First-principles data

At the HSE06 on r2SCAN geometries level, a Ga atom (bonded to 4 O; 3.34 Å from the defect) at an O vacancy (charge +2; the missing O was bonded to 1 In, 1 Ga and 2 Zn; nearest metals In at 2.4 Å, Zn at 2.4 Å, Ga at 2.6 Å, Zn at 3.0 Å and Zn at 3.2 Å) in amorphous InGaZnO4 (cooled at 270 K/ps) (remark: such values missed their lab check; a learned potential made the glass) shows a C_Q (e²qQ/h) of ⁷¹Ga of 27.9 MHz.